Computed values

hexagonal BaSrNH [P6<sub>3</sub>mc], on the lattice of BaCaNH
functional: DD-r2SCANH
computed direct band gap: 2.405 eV
median energy of optical transitions: 5.895 eV

AgYS2 [Amm2]
functional: HSEsol
computed direct band gap: 2.647 eV

triclinic C<sub>10</sub>H<sub>6</sub>S<sub>2</sub> [P-1]
functional: EV93
computed direct band gap: 2.668 eV

C8H4N2O2 [P21/c]
functional: evGW0@PBEsol
computed direct band gap: 5.841 eV

SnSiO4 [P312], +1.5% biaxial strain in the (0001) plane
functional: DFT-HSE06
computed direct band gap: 3.870 eV

In2PSb [Pmc21]
functional: DFT-HSE06
computed direct band gap: 0.480 eV

monoclinic Li<sub>2</sub>ZnSiS<sub>2</sub>Te<sub>2</sub> [C2]
functional: DFT-r2SCAN
computed direct band gap: 2.155 eV

PbSbSe2I [C2/m, no. 12], at 1.5 gigapascals
functional: DFT-HSE06
computed direct band gap: 1.568 eV